With DFT (PBEsol), we obtain for Po$_{2}$Te$_{3}$ (P3$_{1}$21) a formation energy per atom of -0.01 eV per atom.

With r2SCAN meta-GGA, we obtain for AlTiB$_{4}$ (P6/mmm) a formation energy per atom of -0.52 eV per atom.

Calculations on RuRb$_{2}$As$_{2}$ (Ibam) with r2SCAN meta-GGA yield a formation energy per atom of -0.43 eV per atom.

Calculations on Nb$_{3}$B$_{2}$ (P4/mbm) with r2SCAN meta-GGA yield a formation energy per atom of -0.71 eV per atom.